Computed values

Formula, Space group, Theory, Result
tetragonal Ca2Pd4Sn3Bi, P-4m2, DFT-r2SCAN, ⟨q_Bader⟩(Ca) 1.47 e; ⟨q_Bader⟩(Pd) -0.86 e; ⟨q_Bader⟩(Sn) 0.17 e; ⟨q_Bader⟩(Bi) 0.01 e
monoclinic Na3InCr2O6, C2/m, r²SCAN+U, net magnetic moment μ 0.50 μB per atom